Crystal, Space group, Theory, Remark, net magnetic moment μ [μ_B/atom]
Tb2FeN3, Immm, r²SCAN, 4f moments left out, 0.00
RaBa, "Pm-3m, cubic", r²SCAN, -, 0.00
HfBCl, P-3m1, r²SCAN, -, 0.00
LiCu2Au, P4/nmm, r²SCAN, -, 0.00